amorphous InGaZnO4 of low density (5.53 g/cm³), O atom (bonded to 1 Ga and 2 Zn; 3.45 Å from the defect) at an O vacancy (charge 0; the missing O was bonded to 2 In and 1 Ga; nearest metals Ga at 1.2 Å, In at 1.8 Å, In at 2.6 Å, Ga at 3.3 Å and Zn at 3.6 Å) | LAK on r²SCAN geometries (remark: such values missed their lab check; a learned potential made the glass) | ¹⁷O quadrupolar coupling constant C_Q 4.72 MHz